Computed values

| Crystal | Space group | Case | Theory | Remark | Result |
|---|---|---|---|---|---|
| PbZrSrBaO₆ | F4̄3m, no. 216 | - | DFT-PBE | doubtful | hole effective mass (harmonic mean over directions) 1.300 m0 |
| BaS2 | C2/c | neutral Ba vacancy, 24-atom cell, S-rich | RPBE | doubtful: it includes the strain energy of another functional's geometry | formation energy E_f 1.8 eV |
| AgCuAl3 | P3m1 | - | MACE-MPA-0 (machine-learned potential) | without LO-TO splitting | highest Γ-point phonon frequency 310 cm^-1 |
| ordered Mg₀.₇₅Zn₀.₂₅SiN₂ | P1, no. 1 | neutral N interstitial, 32-atom host supercell | hybrid DFT (HSE06) | - | computed energy separation between the highest filled and lowest empty states 2.194 eV; net spin magnetic moment per cell 1 μB; maximum local spin moment 0.200 μB |
| ordered Ta₀.₇₅Nb₀.₂₅NO | Cm, no. 8 | - | MACE-MPA-0+D3(BJ) (machine-learned potential) | - | Hill-averaged shear modulus G_H 60.15 GPa; Hill-averaged Young's modulus 164.0 GPa; highest zone-center phonon frequency of the computed cell 918.9 cm^-1; mixing energy relative to TaNO and NbNO in the C2/m structure -4.014 meV atom⁻¹; VRH Poisson's ratio 0.363; aggregate compressional wave velocity V_P 6.069 km/s |
| ordered Hf₀.₅Zr₀.₅Se₂ | - | neutral Hf vacancy defect in a sheet, 24-atom host supercell, chemical potentials taken from the elemental phases | DFT-PBEsol | - | formation energy E_f 6.7 eV |
| PbSiAs₂ | R3m, no. 160 | two-dimensional crystal, 2-layer | PBE+D3(BJ) | - | ⟨d_NN⟩ 2.462 Å; thickness between the outermost atoms 13.63 Å; average layer spacing d_avg 8.721 Å |
| SrNi2As2 | I4/mmm | (101) surface, 11.4 Å film | RPBE | doubtful: it includes the strain energy of another functional's geometry | E_surf 0.7 J/m2 |
| ordered W₀.₅Mo₀.₅TeSe | Pm, no. 6 | - | r2SCAN+D3(BJ) | - | volume 23 Å3/atom |
| SiS₂ | - | two-dimensional crystal | DFT-PBEsol | - | electron affinity 3.9 eV |
| Ga₂InP₃ | Imm2, no. 44 | (010)-oriented surface, film 5.9 angstroms in thickness | DFT-PBEsol | - | E_surf 0.9 J/m2 |
| ordered TiW₀.₅Mo₀.₅Te₄ | P3m1, no. 156 | substitutional P on the Te site (site 1 of 8), substitution level 1/24 | rev-vdW-DF2 | - | lattice parameter a 3.624 Å; unit-cell edge length c 27.71 Å; avg. dopant–NN distance (3 neighbors) 2.426 Å; per-atom volume change ΔV/V_0 0.276 % |